DFT results

Within vdW-DF3-opt2, ZrTiSiGe(010) surface (Pm) (5.5 Å thick) (remark: doubtful) is found to have a N(E) within ~0.2 eV of EF of 0.429 states/eV per atom.
A S dopant on an O site (2-fold site) in BaFe2B2O7 (R32) (1 in every 28 substituted) was studied in mBEEF (remark: not the ground state; doubtful: it includes the strain energy of another functional's geometry), where its substitutional energy equals 2.23 eV.
Within HSE06, Sr2Pt2Sn(010) surface (C2/c) (8.9 Å thick) (remark: doubtful: it includes the strain energy of another functional's geometry) is found to have a specific surface energy of 0.95 J/m².
A Sb dopant on a Mg site in Mg2AgInS4 (I-42m) (1 in every 10 substituted) was studied in r2SCAN (remark: doubtful: the moment doesn't fit the electron count, so bands are partly filled on this k-mesh), where its net spin magnetic moment per cell equals 0.750 Bohr magnetons and its largest atomic spin magnetic moment equals 0.225 Bohr magnetons.
A neutral Br vacancy (site 1 of 3) in PbGe2Br6 (R-3m) (36-atom cell) was studied in HSE06, where its theoretical E_gap (HOMO-LUMO) equals 0.476 eV, its net spin magnetic moment per cell equals 1 Bohr magnetons and its largest atomic spin magnetic moment equals 0.134 Bohr magnetons.
Ba2MgAu(11-20) surface (R3m) (14.2 Å thick) was studied in r2SCAN, where its workfunction equals 2.68 eV.
Within PBEsol, Rh7Pd (Fm-3m) is found to have a N(E) within ~0.4 eV of EF of 1.501 states/eV per atom.
Within PET-OMat-S (machine-learned potential), a neutral S vacancy (site 2 of 2) in dilanthanum trisulfide (La2S3) (C2/m) (30-atom simulation cell, La-rich chemical potentials) is found to have an E_f of 0.49 eV.
Within LDA, a Ti dopant on a Sc site in ScBiSe3 (R3m) (25% Ti doping) is found to have a net spin magnetic moment per cell of 1 Bohr magnetons and a largest atomic spin magnetic moment of 0.913 Bohr magnetons.
Within OFR2, Y2C2Se (P-1) is found to have a N(E) within ~0.4 eV of EF of 0.299 states/eV per atom.
Pt2In3 (P-3m1) was studied in MS0, where its N(E) within ~0.2 eV of EF equals 0.204 states/eV per atom.
Within HSE06, Sc2RuCo (P4/mmm) is found to have a N(E) within ~0.4 eV of EF of 0.358 states/eV per atom.
Within r2SCAN, the (100) facet of potassium sulfhydrate (KHS) (Cmcm) (7.0 Å thick) is found to have an ionization potential of 4.62 eV.
Ag2Sn3SiAs6 (P1) was studied in r2SCAN, where its bulk elastic modulus equals 59 GPa.
Within mTASK, HfTiAg2(110) surface (P4mm) (7.1 Å thick) is found to have a theoretical VBM–CBM gap of 0.00 eV.
The (100) surface of Li2Ta3N5 (C2/m) (9.7 Å film) was studied in r²SCAN+D3(BJ), where its specific surface energy equals 2.19 J/m².
A thin film exposing the (0001) face of Mn2Ga2Sn (approximately 15 Å thick, indexed in the ordered unit cell, with Pb on the outermost Ga sites) was studied in r2SCAN, where its net magnetic moment μ equals 1.18 μB/atom.
Within PBEsol, the (001) surface of Cu4MnTe4 (I-42m) (5.9 Å film) is found to have a specific surface energy of 0.59 J/m².
Within MS-B86bl, a neutral Ag vacancy (site 1 of 3) in Mg3AuAg2 (P-3m1) (36-atom supercell, referenced to the pure elements) (remark: doubtful: it includes the strain energy of another functional's geometry) is found to have an E_f of 0.49 eV.
N substituting for C (site 1 of 3) in Ge2Si3C3 (Pm) (1 in 12) was studied in r2SCAN, where its N(E) within ~0.4 eV of EF equals 0.162 states/eV per atom.
Within r2SCAN, a Sb dopant on an Al site in H-phase Ti2AlC (1 in every 8 substituted) is found to have a N(E) within ~0.4 eV of EF of 0.359 states/eV per atom.
A neutral Ta antisite on the Nb site (next to 3 Nb and 5 Ta) in Ta3Nb8 (C2/m) (33-atom simulation cell, Ta-rich chemical potentials) was studied in PBEsol, where its E_f equals 0.01 eV.
CaNiIn4 (Cmcm) was studied in r²SCAN+rVV10, where its N(E) within ~0.4 eV of EF equals 0.361 states/eV per atom.
Within PBEsol, a neutral Si vacancy (site 5 of 6) in GeSi5 (R3) (48-atom simulation cell, Si-rich chemical potentials) is found to have an E_f of 3.04 eV.
Cd2ZnSe3(010) surface (Imm2) (6.3 Å thick) was studied in HSE06, where its ionization potential equals 5.99 eV.
Ti2N2O(010) surface (Cmc21) (6.0 Å thick) was studied in N12-SX, where its theoretical VBM–CBM gap equals 3.35 eV.
MoInO4(001) surface (P21/c) (3.6 Å thick) was studied in PBEsol+SOC, where its net magnetic moment μ equals 0.17 μB/atom.
Within rVV10, MnS5F (P1) (remark: doubtful: a label or description may not fit the structure that was computed) is found to have a cell parameter a of 4.251 Å, a b of 4.694 Å, a cell length c of 7.807 Å, a ρ_calc of 2.751 g/cm^3 and a ⟨dNN⟩ of 2.052 Å.
BaAgSi(11-20) surface (P63/mmc) (4.4 Å thick) was studied in PBEsol, where its N(E) within ~0.2 eV of EF equals 1.186 states/eV per atom.
Within r²SCAN+SOC, the (100) surface of TiTa (P4/nmm) (4.9 Å film) is found to have a specific surface energy of 2.11 J/m².
Within evGW0@r²SCAN, B3P2As (P3m1) is found to have a theoretical largest spacing between adjacent energy levels near the Fermi level of 1.720 eV and a theoretical E_gap (HOMO-LUMO) of 1.720 eV.
Bi5AsSb2Se4Te8 (Pm) was studied in rev-vdW-DF2, where its V/N equals 31.4 Å³ per atom.